Simulation summary

DFT-r2SCAN gives AuBa<sub>4</sub>C<sub>2</sub>LiO<sub>10</sub> (space group No. 121) a volume per atom of 14.5 Å³ per atom. DFT-PBEsol predicts that Ag3CuAl4 (space group P4/mmm) has a DOS near E<sub>F</sub> (about ±0.2 eV) of 0.380 states/eV per atom.